ordered PdGeSe0.5S0.5 [P21]
functional: AM05
remark: doubtful: it includes the strain energy of another functional's geometry
formation energy: -0.4 eV/atom

Ca6Cu2PdAu3 [Cmmm]
functional: SevenNet-0 (machine-learned potential)
formation energy: -0.6 eV/atom